With r2SCAN with the coupling to phonons, we obtain for monoclinic Sb1 Sc3 Te2 [C2/c] an electronic heat capacity coefficient γ_el (r2SCAN functional) of 11.33 mJ/(mol K²).

With r2SCAN with the coupling to phonons, we obtain for cubic Laves phase CaPt2 an electronic heat capacity coefficient γ_el (r2SCAN functional) of 7.66 mJ/(mol K²).

Calculations on ThAuSi [P-6m2] with r2SCAN with the coupling to phonons yield an electronic heat capacity coefficient γ_el (r2SCAN functional) of 11.59 mJ/(mol K²).

With r2SCAN with the coupling to phonons, we obtain for monoclinic Hf5 N6 Sc1 [C2/m] an electronic heat capacity coefficient γ_el (r2SCAN functional) of 13.11 mJ/(mol K²).

Calculations on rhombohedral In3 O6 Si1 [R-3] with r2SCAN with the coupling to phonons yield an electronic heat capacity coefficient γ_el (r2SCAN functional) of 4.42 mJ/(mol K²).

With r2SCAN with the coupling to phonons, we obtain for HfZrMo4 [F-43m] an electronic heat capacity coefficient γ_el (r2SCAN functional) of 8.87 mJ/(mol K²).

Calculations on cubic In1 Pt7 [Fm-3m] with r2SCAN with the coupling to phonons yield an electronic heat capacity coefficient γ_el (r2SCAN functional) of 35.12 mJ/(mol K²).

With r2SCAN with the coupling to phonons, we obtain for orthorhombic Ca2 Pt3 Sn5 [Cmc21] an electronic heat capacity coefficient γ_el (r2SCAN functional) of 7.69 mJ/(mol K²).